DFT results

According to r2SCAN+rVV10, HfBi2 (space group Pnnm) has a Drude plasma energy ħΩ_p of 1.67 eV, a root mean square (RMS) electron velocity on the Fermi surface of 3.62 ×10⁵ m/s, a λ × ρ_0 of 70.3 ×10⁻¹⁶ Ω m², a lowest Drude plasma frequency of 1.36 eV, a maximum plasma energy ħω_p of 1.94 eV and a ρλ along the most favorable axis of 54.5 ×10⁻¹⁶ Ω m².
According to DFT (r2SCAN), tetragonal Y₂Zn₇Al (space group P4̄m2) has a Drude plasma energy ħΩ_p of 5.76 eV, a root mean square (RMS) electron velocity on the Fermi surface of 7.27 ×10⁵ m/s, a λ × ρ_0 of 11.4 ×10⁻¹⁶ Ω m², a lowest Drude plasma frequency of 5.15 eV, a maximum plasma energy ħω_p of 6.04 eV and a ρλ along the most favorable axis of 10.3 ×10⁻¹⁶ Ω m².